formula	space group	method	result
Ag₃Se₃Y	No. 148	r2SCAN	volume 23.8 Å³/atom
Pd₄PtZr	No. 65	r2SCAN	mean Bader charge (Zr) 1.88 e; mean Bader charge (Pd) -0.27 e; mean Bader charge (Pt) -0.79 e
CoGe₄Y₂	No. 38	r2SCAN	mean Bader basin volume (Y) 15.5 Å³; mean Bader basin volume (Co) 14.1 Å³; mean Bader basin volume (Ge) 22.2 Å³
CrSe2	R3m	r2SCAN+rVV10	electron effective mass 1.80 m_e
Ge₆La₂Ti	No. 225	r2SCAN	formation energy -0.55 eV/atom
Cl₂CoK₂N₂O₄	No. 2	r2SCAN+U	energy above hull 134 meV/atom; density 2.43 g/cm³
Ag₅Al₇	No. 38	r2SCAN	resistivity times mean free path along worst axis 14.0 ×10⁻¹⁶ Ω m²
Ge2SiO6	Ibam	r2SCAN with spin–orbit coupling	valence spin splitting 0.00 meV; valence spin splitting coefficient α 0.00 eV Å; conduction spin splitting 0.00 meV; conduction spin splitting coefficient α 0.00 eV Å